{"compound": "zinc telluride", "system": "diffusion of interstitial manganese, q = +1, unpaired electrons: 4", "method": "r2SCAN meta-GGA", "remark": "this method missed its lab check", "3D migration barrier [eV]": 0.41}
{"compound": "RhPrSi2", "space_group": "Cmcm", "system": "(010)-oriented surface, terminated by Si over Pr", "method": "r2SCAN meta-GGA", "work function φ [eV]": 4.51}
{"compound": "zinc oxide", "system": "scandium–vacancy pair moving on the zinc sublattice, q = -1", "method": "HSE06 hybrid DFT", "migration energy for two-dimensional diffusion in the (0 0 1) plane [eV]": 1.26, "highest transition-state energy among solute hops [eV]": 0.80}
{"compound": "MgAlBO4", "space_group": "Pnma", "system": "(121) surface, ending in half a plane of O over 3 O", "method": "r2SCAN meta-GGA", "change in distance of the outermost O atoms from the slab midplane on relaxation [Å]": 0.13}
{"compound": "TaMg2N3", "space_group": "Cmc21", "system": "(010)-oriented surface, terminated by TaMg2N3 over TaMg2N3, from the bulk band edges", "method": "r2SCAN meta-GGA", "conduction band minimum below the vacuum level [eV]": 1.16}
{"compound": "Cd2ZnTe3", "space_group": "Cc", "system": "Zn vacancy", "method": "HSE06 hybrid DFT", "remark": "further charges may be stable", "transition level (0/+2) above E_v [eV]": 0.09, "transition level (0/+2) below E_c [eV]": 1.67, "transition level (−2/0) above E_v [eV]": 0.45, "transition level (−2/0) below E_c [eV]": 1.32}
{"compound": "magnesium oxide", "system": "Na_{Mg}-Na_{Mg}", "method": "HSE06 hybrid DFT", "acceptor level (−1/0) above E_v [eV]": 0.55, "acceptor level (−1/0) below E_c [eV]": 5.99, "double acceptor level (−2/−1) above E_v [eV]": 1.00, "double acceptor level (−2/−1) below E_c [eV]": 5.54}
{"compound": "NbDySr2O6", "space_group": "P21/c", "system": "point defect Va_{O}, 4e Wyckoff site, (x, y, z) = (0.18, 0.02, 0.27)", "method": "r2SCAN with HSE06 band edges", "remark": "further charges may be stable; 4f levels left out", "double donor level (+1/+2) above E_v [eV]": 3.54, "double donor level (+1/+2) below E_c [eV]": 1.33, "donor level (0/+1) above E_v [eV]": 4.37, "donor level (0/+1) below E_c [eV]": 0.50}
{"compound": "In2GaF5", "space_group": "C2/c", "system": "O on F's site, site 4e at 0 0.84 0.25", "method": "HSE06 hybrid DFT", "transition level (−1/+1) above E_v [eV]": 1.06, "transition level (−1/+1) below E_c [eV]": 1.85}
{"compound": "ordered Mg0.5Hg0.25Cd0.25S", "space_group": "I-42m", "system": "point defect Li_{Mg}, growth conditions most conducive to defect formation", "method": "r2SCAN with HSE06 band edges", "remark": "further charges may be stable", "defect formation energy at the valence band maximum (q = +1) [eV]": 0.53, "defect formation energy at the valence band maximum (q = -1) [eV]": 1.70}
{"compound": "RbSbS2", "space_group": "P-1", "system": "point defect Te_{Sb}, most favourable growth environment for this defect, position 2i, (x, y, z) = (0.28, 0.99, 0.59)", "method": "r2SCAN+rVV10 with HSE06 band edges", "remark": "further charges may be stable", "formation energy ΔE_f with the Fermi level at the center of the bandgap [eV]": 0.48}
{"compound": "diamond-cubic Ge", "space_group": "Fd-3m", "system": "Al on Ge's site next to interstitial H", "method": "HSE06 hybrid DFT", "remark": "shallow levels aren't counted", "only stable charge state [e]": 0}